Simulation summary

## TeO2 with an amorphous structure, reaction Te-O + NH3 → Te-NH2 + H-O of one molecule with one Te-O bond, attack at the Te of one TeO4 unit, 1.99 Å bond taken as typical, leaving O shared by 2 Te with a bridging angle of 123°
r2SCAN on r2SCAN+rVV10 geometries results
remark: not checked against measurements; a learned potential made the glass; other bonds change too
energy of the pre-reaction complex relative to the gas-phase molecule and the bare glass: 0.36 eV

## the gas-phase reaction Ir(iPr-amd)(CO)2 + NH3 → Ir(NH2)(CO)2 + HiPr-amd, iPr-amd: N,N'-diisopropylacetamidinato
transition-state theory on ωB97M-V//PBE0-D3(BJ) results
remark: not checked against measurements; the saddle lies below the separated products; the barrier from the reactants' complex may be much higher
lg(k′/s⁻¹) at 400 °C and 100 Pa coreactant partial pressure, pseudo-first-order: -1.2

## non-crystalline In-Ga oxide of metal composition In:Ga = 1:2, O atom (bonded to 1 In and 2 Ga; 2.38 Å from the defect) at interstitial H (charge -1; as H on metal; nearest metals Ga at 1.5 Å, Ga at 2.8 Å, Ga at 3.0 Å, Ga at 3.3 Å and In at 3.4 Å)
r²SCAN results
remark: not checked against measurements; a learned potential made the glass; usually not the lowest form at this charge; without the cell's charged background, about 0.2 eV higher per unit of positive charge; with the core hole its sign may differ
initial-state contribution to the O 1s binding energy shift from the average over O atoms in the defect-free film: -0.16 eV
initial-state O 1s core-level binding energy shift relative to the same atom in the defect-free structure: -0.17 eV

## wurtzite AlN (P63mc, No. 186), pair made of a Li-on-Al substitution and a Zn-on-Al substitution (Li_{Al}–Zn_{Al}), charge 0, spin 3/2, about Cs symmetry, nucleus: Al with 4 N at 1.87 to 1.89 Å, 1.89 Å from the atom with the most spin, mean of 2 alike, the higher in isotropic coupling's size of 2 such
PBEsol on HSE06 geometries results
remark: the isotropic part lacks core polarization
²⁷Al isotropic hyperfine coupling constant: -6.98 MHz
²⁷Al dipolar hyperfine coupling b (A_∥ = a_iso + 2b): 0.31 MHz

## dissociation of adsorbed SiHF2 into adsorbed SiHF and F on the Si/Ti-terminated Ti5Si3(0001) surface
optB88-vdW//rev-vdW-DF2 results
remark: the same calculation in rev-vdW-DF2 missed its lab check; the program warned about an electronic state; the barrier may be too low, as DFT didn't follow the whole path
activation energy from the adsorbed reactant: 0.41 eV

## bare Pnma-NiSi(010) (shortest cell edge along b), surface Ni atom (bonded to 4 Si, and to Zr of the adsorbate; 0.1 Å below the adsorbate-free surface's top heavy atom) beside intact adsorbed Zr(NMe2)4, surface coverage 0.44 nm⁻²
r2SCAN ΔSCF on r2SCAN+rVV10 geometries results
remark: its lab check passed, but had no case like this; the thin slab distorts; the surface is metastable, as it has a lower form; partly dissociated, with a bond stretched by over 18%
Ni 2p3/2 BE shift from the substrate signal: -0.63 eV
Ni 2p3/2 CLS in the initial-state approximation, relative to the substrate peak: -0.74 eV
Ni 2p3/2 XPS shift due to final-state effects, measured from the substrate's own peak: 0.11 eV

## NiAl (Pm-3m, No. 221), fluorine-oxygen complex with each atom occupying its own nickel vacancy in an off-centre position, CsCl type structure, 108-site supercell, 2.35 Å apart, on lattice sites 2.86 Å apart, sharing no host neighbours, F beside 2 Al, O beside 4 Al and 1 Ni
r²SCAN results
remark: not checked against measurements; may include binding to the vacancies beside the guests; the interaction reaches far, so further shells and periodic images may matter
E_bind (> 0 attractive, < 0 repulsive): 1.013 eV

## the transition state of the gas-phase protolysis TaI5 + PH3 → Ta(PH2)I4 + HI, singlet path
ωB97X-D3(BJ) results
H-I distance (forming bond): 1.64 Å
MBO(H···I) for the bond being formed: 0.82

## TaAs (I41md, No. 109), free-standing (001) nanofilm (thickness 2.34 nm), asymmetric slab of 16 atomic layers, Ta-terminated top surface
r²SCAN results
remark: not checked against measurements; the relaxation wasn't fully converged; magnetic here, unlike the bulk, perhaps spuriously
energy per atom relative to the bulk crystal at 0 K: 0.204 eV/atom
surface excess energy based on nominal area at 0 K: 2.21 J/m2

## Cu (Fm-3m, No. 225), pair of substitutional Ag and P atoms on the Cu sublattice, cell with 108 lattice sites, actual separation 2.68 Å, nominal site separation 2.53 Å, 4 mutual host neighbours
r²SCAN results
remark: this method missed its lab check on indium's pairs in Cu and Ag
E_bind (> 0 attractive, < 0 repulsive): -0.074 eV

## CH3OH* → CH2OH* + H* on Mo(110) already carrying 4.5 × 10¹⁴ N(CH3)2/cm², slab area 1.12 × 10⁻¹⁴ cm² per cell
r2SCAN+rVV10//rev-vdW-DF2 results
remark: the same calculation in rev-vdW-DF2 missed its lab check on clean surfaces' barriers; the layer rearranges into a higher form than its reference, and a lower one may exist; it binds differently on the clean surface
transition-state destabilisation relative to the clean surface, both energies referenced to the gas (positive = less stable): 0.56 eV

## a-SiC:H (42 at.% H, Si40C44H60), reaction Si-CH3 + HBr → Si-Br + CH4 of one molecule with one Si-CH3 bond, for cleavage of one typical Si–C bond of length 1.86 Å, Si center bound to 4 C, departing C bound to 3 H and 1 Si, angles at C of 107°, 113° and 114° to the bond
PBE0-D3(BJ) on r2SCAN+rVV10 geometries results
remark: not checked against measurements; the glass is a bond-switching model
energy of the pre-reaction complex relative to the gas-phase molecule and the bare glass: -0.04 eV

## cubic In2O3, pair made of a Hf-on-In substitution and a Mg-on-In substitution (Hf_{In}–Mg_{In}), charge state 0, In site with 6 O neighbours at 2.13–2.23 Å and In site with 6 O neighbours at 2.18 Å
r²SCAN results
remark: such values missed their lab check, which had only other elements
initial-state In 3d BE shift vs. pristine bulk (one atom, 2.9 Å from defect center): 0.00 eV
initial-state In 3d BE shift vs. pristine bulk (one atom, 4.3 Å from defect center): -0.15 eV
initial-state In 3d BE shift vs. pristine bulk (one atom, 4.4 Å from defect center): -0.15 eV
initial-state In 3d BE shift vs. pristine bulk (one atom, 4.9 Å from defect center): -0.17 eV

## gaseous GaCl3(AsH3), name: (arsine)trichlorogallium
G0W0@ωB97X-D3(BJ)//ωB97X-D3(BJ) results
remark: not checked against measurements
binding energy of occupied level 8, counted from the highest, with levels of like energy grouped: 24.2 eV
binding energy of occupied level 9, counted from the highest, with levels of like energy grouped: 25.0 eV
binding energy of occupied level 10, counted from the highest, with levels of like energy grouped: 27.3 eV
binding energy of occupied level 11, counted from the highest, with levels of like energy grouped: 27.4 eV

## fluorinated α-Al2O3(0001) (15.3 bridging F nm⁻²), recoil ejection of O from the surface, kick 25° from the outward normal at a random open azimuth to the O atom with 4 O-Al bonds to the surface, 2.07 Å below the highest atom, 1.37 nm² cell at 0 K
r²SCAN results
remark: not checked against measurements
neutral O removal energy at frozen geometry: 10.41 eV

## the aqueous cleavage of the Si-Br bond of Si(SiH3)3-Br (a cluster model of silicon after a halogen's etch) by OH⁻, 6 further explicit waters, etchant at 1 mol/L, direct path with no adduct
LC-ωPBE-D3(BJ)/SMD//B3LYP-D4 results
remark: this method missed its lab check; no saddle was found, so a constrained structure stands in for it
ΔG‡ relative to separated reactants (Si–O forming, Si–Br breaking, 2 H transfers, 25 °C): 32.3 kJ/mol

## (101)-oriented α-cristobalite SiO2 with a single-silanol surface concentration of 4.9 × 10¹⁴ cm⁻², C atom (in a molecule with no bond to the surface; bonded to 3 C and Ir) of intact adsorbed (1,3-cyclohexadiene)(methylcyclopentadienyl)iridium, surface coverage 0.61 nm⁻²
r2SCAN on r2SCAN+rVV10 geometries results
net Bader charge of the carbon atom in the ground state: -0.09 e
QTAIM charge of C in the presence of the core hole, including the hole's charge: -1.19 e
increase in the adsorbate's Bader electron population with the core hole (an overestimate of the charge transfer): 0.05

## (2×2)-O_fcc/Pt(111) at θ_O = 0.25, C atom (in C9H9O3Ru; bonded to 3 H and C) of the adsorbed product of the step Ru(dmbd)(CO)3 → C9H9O3Ru* + H* (Ru(dmbd)(CO)3 dissociates at a C-H bond of one of the diene's methyls; dmbd = 2,3-dimethylbutadiene), surface coverage 0.94 nm⁻²
RPBE ΔSCF on r2SCAN+rVV10 geometries results
remark: its lab check passed, but had no case like this; the program warned about the relaxation's electronic state; the product may have lower forms
C 1s binding energy (referenced to the Fermi level, calibrated to one measured line): 284.26 eV

## (001)Si/Si4O5N2 structure, Si atom (bonded to 1 O at 1.68 Å and 3 Si at 2.33 to 2.44 Å; bonded to the added O; 0.9 Å into the Si from the interface) at a Si dangling bond (backed by three Si, a model of the Pb1 centre) with added O (charge +1; 0.5 Å into the Si from the interface) in a stack
PBEsol ΔSCF on HSE06 geometries results
remark: atoms' shifts narrowly missed their lab check; one small model of the interface; the frozen core made Si's shifts 12% too large in test molecules
Si 2p XPS chemical shift from the mean binding energy inside the defect-free silicon: 1.30 eV
initial-state contribution to the Si 2p core-level shift relative to the mean line position inside the defect-free Si: 0.98 eV
final-state contribution to the Si 2p core-level shift relative to the mean line inside defect-free Si: 0.32 eV

## CoSi(100) slab with one H atom substituted at the Co site 4.3 Å below its Co/Si-terminated surface, H in a side position in the vacancy, including vacancy formation
rev-vdW-DF2 results
remark: this method missed its lab check on pure metals; the clean slab may be magnetic
substitutional energy of H in place of Co (H from ½ H2 gas, Co to FM bulk Co): 1.82 eV

## AlAs:S (F-43m, [S] = 1.4×10²¹ cm⁻³, 6.25% of the As sublattice), periodically repeated neutral dopants, lattice constants fixed at the undoped r2SCAN values, no SOC
r²SCAN results
remark: not checked against measurements
Fermi level relative to the conduction band minimum of the undoped host at the same electron concentration with a jellium background: 0.490 eV

## interstitial C close to the interface of a nitrided SiO2 layer on 4H-SiC(11-20), 0.1 Å into the amorphous SiO2 from interface 2, bonded to 1 H + 1 N + 1 Si at charge +2, bonded to 1 O + 2 Si at charge -2, Fermi level at the VBM of 4H-SiC, against graphite
HISS results
remark: one site in one model; includes a wider rearrangement of the stack; its rebonding leaves an atom further out short of a bond; not converged with the cell's size; not checked against measurements
defect formation energy E_f for q = -2: 11.34 eV

## bare Ta(110), surface Ta atom (bonded to 10 Ta, and to N of the adsorbate; 0.3 Å above the adsorbate-free surface's top heavy atom; one of 4 alike) beside the adsorbed product of the step Ti(NMe2)4 → Ti(NMe2)3* + NMe2*, coverage 0.81 per nm²
RPBE ΔSCF on r2SCAN+rVV10 geometries results
remark: its lab check passed, but had no case like this; the product may have lower forms
Ta 4f7/2 binding energy (referenced to the Fermi level, calibrated to one measured line): 22.12 eV
Ta 4f7/2 BE shift from the substrate signal: 0.55 eV

## near-interfacial O vacancy in the Al2O3/GaAs(001) heterostructure (Ga-terminated substrate), 1.3 Å into the amorphous Al2O3 from interface 2, the lower cation-terminated (001) face of GaAs against Al2O3, at a site bonded to 2 Al + 1 Ga, Fermi level at the VBM of GaAs, against O2 molecules
r²SCAN results
remark: one site in one model; not checked against measurements
defect formation energy E_f for q = +1: 4.07 eV
defect formation energy E_f for q = 0: 4.59 eV